Calculated properties

* beta-sodium disulfide, (0001) biaxial strain, ε = +2%: DFT-PBE strain-induced change in total energy 3.903 meV atom⁻¹, avg. in-plane stress (+ = tension) 1.327 GPa
* Ir3AgCu4Al8 intermetallic (Cm), (100) biaxial strain, ε = +1%: PET-OMAD-S (machine-learned potential) strain-induced change in total energy 2.287 meV atom⁻¹, avg. in-plane stress (+ = tension) 2.480 GPa